DFT results

compound, space group, functional, band gap E_g neglecting spin-orbit coupling (r2SCAN) [eV]
Ca₂GeSe₄, P2₁, r²SCAN, 1.90